compound & space group & case & functional & energy relative to the P63/m phase [meV/atom] \\
\hline
beta-silicon nitride & No. 176 & starting from the P63 structure & PBE+D3(BJ) & 0.00 \\